{"compound": "bilayer with WSi2N4 on top of Mo0.25W0.75S2", "method": "r2SCAN+rVV10 with HSE06 band edges", "remark": "this method failed a lab check: barrier for holes", "VBO (Mo0.25W0.75S2 relative to WSi2N4) [eV]": -0.284}
{"compound": "Fm-3m TaN(100) on P63mc CdS(11-20)", "method": "r2SCAN+rVV10 with HSE06 band edges", "remark": "this method failed a lab check: a barrier's change between two metals on one substrate", "φBn [eV]": 0.08, "φBp [eV]": 2.11}
{"compound": "Tm(10-11)/AlInN2(010) [wurtzite (10-10)] interface", "method": "r2SCAN+rVV10", "shortest nearest-neighbor distance across the interface [angstrom]": 2.31, "interface dipole [eV]": -0.37}
{"compound": "tetragonal ZrO2(100)/SnWO4(010) interface", "method": "r2SCAN+rVV10", "ideal work of separation [J/m2]": 0.92, "shortest nearest-neighbor distance across the interface [angstrom]": 2.05, "interface dipole [eV]": -0.95}
{"compound": "a-B0.6Ta0.4O1.9–1L MoSe2 interface", "method": "dielectric-dependent PBE0", "remark": "a learned potential made the glass; this method failed its lab check", "calculated electronic band gap of the insulating layer [eV]": 6.769}
{"compound": "Rh2P(100)/Cs(100) interface", "method": "r2SCAN+rVV10", "ideal work of separation [J/m2]": 1.25, "shortest nearest-neighbor distance across the interface [angstrom]": 2.88, "contact potential difference Φ(Rh2P) − Φ(Cs) [eV]": 2.58}
{"compound": "C2/m Hf2Te(100) on Fddd Ag2SO4(001)", "method": "r2SCAN+rVV10", "shortest nearest-neighbor distance across the interface [angstrom]": 2.14, "interface dipole [eV]": -0.66}
{"compound": "Pt3Lu on amorphous HfO2", "method": "r²SCAN", "remark": "a learned potential made the glass; this method failed a lab check: effective work function on HfO₂", "metal gate effective work function [eV]": 4.598}
{"compound": "O_i at the Er3Si5(0001)/Si(111) interface", "system": "1.3×10¹⁴ cm⁻²", "method": "r²SCAN", "remark": "another sort of site lies lower; an idealized interface; this method failed its lab check", "energy of segregation from the silicon interior to the interface [eV]": -1.75, "segregation energy from bulk Er3Si5 [eV]": -1.10, "E(impurity in Er3Si5) − E(impurity in Si) [eV]": -0.65, "n-type SBH modulation by the interfacial dopant, relative to the undoped contact [eV]": 0.08}
{"compound": "1L Bi2Te3/IrTe2 interface", "method": "r2SCAN+rVV10", "unrelaxed separation energy per unit area [J/m2]": 0.329, "interfacial spacing [angstrom]": 3.269, "contact work function [eV]": 5.123, "sheet-induced vacuum level shift [eV]": -0.366}
{"compound": "FeCo(110)/rhombohedral BaTiO3(11-20) Schottky contact", "method": "r2SCAN+rVV10 with HSE06 band edges", "remark": "this method failed a lab check: a barrier's change between two metals on one substrate", "φBn [eV]": 0.24, "φBp [eV]": 3.42}
{"compound": "Fddd TiSi2(111) on I-42m Zr3GeO8(103)", "method": "r2SCAN+rVV10", "remark": "this method failed a lab check: work of separation", "ideal work of separation [J/m2]": 1.78}